Simulation summary

r2SCAN+U run on Sr12Co6Si11O39(CO3) (P1) finished: mass density = 3.99 g cm⁻³, decomposition energy (negative if stable) = 18 meV/atom
DFT (r2SCAN) run on Y2AlSi2 (Immm) finished: formation energy from the elements = -0.78 eV/atom
DFT (r2SCAN) run on Ta2Ni3 (P4/nmm), (112) face, spin-restricted finished: specific surface energy = 2.69 J/m²
DFT (r2SCAN) run on NiPd2F9 (P321) finished: formation energy from the elements = -1.60 eV/atom
DFT (r2SCAN) run on YAlO3 (Pnma) finished: elongation of the equilibrium crystal shape = 1.06, flatness of the Wulff construction = 1.021, percentage area of the main crystallographic form in the equilibrium habit = 52 %, weighted surface energy γ̄ (Wulff shape) = 1.70 J/m², 5 nm particle formation energy = -3.500 eV/atom, sphericity Ψ of the equilibrium particle shape = 0.94
DFT (r2SCAN) run on CaCu2Sn2 (P4/nmm), (001) face finished: specific surface energy = 0.92 J/m²
DFT (r2SCAN) run on BaPd3Ag2 (Cmmm), (100) face finished: vacuum work function = 3.67 eV
hybrid DFT (HSE06) run on NaSc(SO4)2 (C2/m) finished: theoretical Eg (direct) = 6.18 eV
r2SCAN, with HSE06's ε∞ run on Gd4Ga2O9 (P21/c) finished: ε(0) = 14.8
DFT (r2SCAN) run on GdNi2Sn (Pmma), (010) face, slab: large finished: r²SCAN adsorption energy of H = -0.435 eV
DFT (r2SCAN) run on KIn(CN)4 (I41/a) finished: formation energy from the elements = 0.15 eV/atom
r2SCAN+rVV10 run on MgHgS2 (P-4m2) finished: mass density = 5.02 g cm⁻³, decomposition energy (negative if stable) = 56 meV/atom, cohesive energy (E_coh) = 3.08 eV/atom